Simulation summary

With PBEsol ΔSCF on r2SCAN+rVV10 geometries, we obtain for a C atom (in C2H5S; bonded to 2 H, C and S) of reacted EtSH (split into C2H5S (on Mo) and H (on Mo)) on (110) surface of molybdenum with a 2×1 superstructure of oxygen in threefold hollows at half-monolayer coverage (adsorbate coverage of 0.89 per nm²) (remark: its lab check passed, but had no case like this; other products may be lower) a binding energy of the C 1s photoemission line (zero at the Fermi level, calibrated using one measured line) of 284.66 eV.
Calculations on the gas-phase reaction [Ti(SMe)4]2 → 2 Ti(SMe)4 with a collision-limit estimate on r2SCAN-D4//PBE0-D3(BJ) (remark: not checked against measurements) yield a log10 of the upper limit to the high-pressure-limit rate constant (s⁻¹) at 200 °C of 10.4 and a log10 of the upper limit to the high-pressure-limit rate constant (s⁻¹) at 300 °C of 12.2.
With GGA-PBEsol, we obtain for rhombohedral LiNbO3 in R3c (LiNbO3-type, (01-12)[01-1-1] shear, other stress components relaxed) a shear component of the Cauchy stress at an imposed shear strain of 1.4% of 1.03 GPa, a shear component of the Cauchy stress at an imposed shear strain of 3.5% of 2.55 GPa, a shear component of the Cauchy stress at an imposed shear strain of 7% of 4.97 GPa, a shear component of the Cauchy stress at an imposed shear strain of 10.5% of 7.25 GPa, a shear component of the Cauchy stress at an imposed shear strain of 12.2% of 8.23 GPa and a shear component of the Cauchy stress at an imposed shear strain of 14% of 9.08 GPa.
With r2SCAN+rVV10 with HSE06 band edges, we obtain for Hf at the Ge position in cristobalite-like GeSe2 in I-42d (optimal growth conditions for doping, Hf at -3.79 eV and Ge at -0.06 eV on a chemical-potential scale where the pure elements are 0) (remark: not checked against measurements) an energy of formation for net charge +2 with the electron chemical potential at the VBM of 1.87 eV, an energy of formation for net charge 0 with the electron chemical potential at the VBM of 1.50 eV, an energy of formation for net charge -1 with the electron chemical potential at the VBM of 3.44 eV, an energy of formation for net charge -2 with the electron chemical potential at the VBM of 4.97 eV and a midgap formation energy of 1.50 eV.
Calculations on the first transition state in the aqueous cleavage of the Si-Sb bond of SiH2(OH)-SbH2 (a cluster model of antimony-doped silicon) by OH⁻ (3 further explicit waters, etchant at 1 mol/L, associative path; at this point: Si-O forms) with B3LYP-D4/C-PCM yield an interatomic distance r(Si-Sb) for the bond to the departing group of 2.589 angstrom, a magnitude of the imaginary wavenumber of 85 cm-1, a forming Si–O bond distance of 2.622 angstrom and an angle θ between the incipient bond and the bond to the leaving group (LG) of 77 deg.
Calculations on a surface Al atom (bonded to 3 O, and to Cl of the adsorbate; 0.4 Å above the adsorbate-free surface's top heavy atom) beside reacted BCl3 (split into BCl2 (on Al and O) and Cl (on Al)) on bare α-Al2O3(0001) (coverage 0.73 per nm²) with PBEsol ΔSCF on r2SCAN+rVV10 geometries (remark: its lab check passed, but had no case like this; its calibration, in a metal, may not carry over; other products may be lower) yield an EB(Al 2p3/2) (adsorbate-free surface E_vac = 0, calibrated to one experimental line) of 79.29 eV.
With rev-vdW-DF2, we obtain for SiCl2N(C(CH3)(NCH(CH3)2))(CH(CH3)2) adsorbed on the Si termination of NiSi2(111) a shortest N–Si bond length between adsorbate and surface of 2.01 angstrom, a shortest Si_ads–Si_surf distance of 2.32 angstrom, a longest C-C bond length in the adsorbate of 1.54 angstrom, a length of the longest C-N bond within the adsorbed species of 1.52 angstrom, an intramolecular N–Si bond length of the adsorbed species of 1.79 angstrom and a length of the longest Si-Cl bond within the adsorbed species of 2.10 angstrom.
Calculations on an O atom (neighbours Zn at 1.96 Å (which has 4 O), In at 2.17 Å (6 O), In at 2.26 Å (6 O), In at 2.28 Å (6 O)) in In-Ga-Zn oxide (amorphous, 5:1:3 metal atomic ratio) (defect-free, melt-quenched sample 1, broadened by 1 eV, energy scale aligned to the experimental peak of ZnO) with r2SCAN with half a core hole (remark: not checked against measurements; a learned potential made the glass) yield an absolute height of the 1st of 4 peaks in the oxygen K-edge absorption spectrum of 1.47 Mb, an O K-edge absorption cross section at the 2nd of 4 peaks of 0.76 Mb, an O K-edge XANES peak cross-section (peak 3 of 4) of 0.84 Mb and an O K-edge XAS peak cross-section (peak 4 of 4) of 0.69 Mb.
With HSE, we obtain for N on O's site next to a vacancy of O in alpha-quartz GeO2 in P3121 (in the lowest form on its migration path) (remark: a rival form or path lies close; depends on the cell's size; not checked against measurements) a minimum principal component of the elastic dipole tensor, charge state -1, Fermi level at the valence band maximum (positive for expansion) of -7.0 eV, an elastic dipole P_mid (intermediate eigenvalue, positive for outward expansion of the crystal), charge -1, EF = VBM of -3.0 eV and a largest principal value of the elastic dipole tensor in charge state -1 with the Fermi level at the VBM (positive for lattice expansion) of 0.2 eV.
With r2SCAN ΔSCF, we obtain for an In atom (neighbours O at 2.04, 2.05, 2.05 and 2.16 Å; nearest metal Zn at 3.21 Å; 2.32 Å from the defect) at an O vacancy (charge +2; the missing O was bonded to 3 In and 1 Ga; nearest metals Ga at 2.1 Å, In at 2.3 Å, In at 2.6 Å, In at 2.6 Å and Ga at 3.3 Å) in InGaZnO4 (amorphous, low density, 5.53 g/cm³) (remark: not checked against measurements; a learned potential made the glass; includes a lasting rearrangement of the glass; without the cell's charged background, about 0.2 eV higher per unit of positive charge) an indium 3d core-level binding energy minus its mean value in the film without defects of 0.63 eV.
With ωB97M-V//ωB97X-D3(BJ), we obtain for the gas-phase dissociative ionization e⁻ + GeH2(SMe2) → GeH(SMe2)⁺ + H + 2 e⁻ (remark: not checked against measurements) a thermochemical onset at 0 K of 9.15 eV.
Calculations on the elementary step cyclo[CCHCH2CH(O)CHCH]* → cyclo[CCHCHCH(O)CHCH]* + H* on the Ru(10-15) surface with rev-vdW-DF2 (remark: this method missed its lab check) yield an activation energy from the adsorbed reactant of 0.47 eV.
Calculations on the gas-phase dissociative ionization e⁻ + HNEtMe → CH3NHCHCH3⁺ + H + 2 e⁻ (parent molecule: ethylmethylamine) with PBE0-D3(BJ)//ωB97X-D3(BJ) yield a thermochemical onset at 0 K of 9.05 eV.
Calculations on a surface Si atom (bonded to 3 Si, and to N of the adsorbate; 0.3 Å below the adsorbate-free surface's top heavy atom) beside intact adsorbed NMe3 on Si(100)-p(2×2) (clean, buckled dimers) (adsorbate coverage of 0.85 per nm²) with r2SCAN+rVV10 yield a min. Si-Si bond distance of 2.38 angstrom, a longest Si–Si bond of 2.42 angstrom and a d(Si–N_ads) of 1.98 angstrom.
With HSE06//r2SCAN+rVV10, we obtain for the removal of one surface atom as HfCl4(g) on hydroxylated monoclinic HfO2(-111), with 2.3 terminal OH and 2.3 bridging OH per nm², after adsorbing 3.1 HCl per nm² (1.31 nm² cell) (remark: not checked against measurements; a rebuilt layer, which a real surface needn't reach; an upper bound) a minimum removal energy over the sites sampled, any ligands coming from the surface of 7.60 eV.
With r²SCAN, we obtain for a pair made of P at the Si position and P at the Si position in β-Si3N4 (charge state -2) a Bader effective charge of an individual N atom at a distance of 1.6 Å from the defect center of -2.12 e, a Bader effective charge of an individual N atom at a distance of 1.7 Å from the defect center of -2.20 e, a Bader effective charge of an individual N atom at a distance of 2.1 Å from the defect center of -2.20 e, a Bader effective charge of an individual N atom at a distance of 2.2 Å from the defect center of -2.17 e, a Bader effective charge of an individual N atom at a distance of 2.7 Å from the defect center of -2.24 e and a Bader effective charge of an individual Si atom at a distance of 2.7 Å from the defect center of 3.07 e.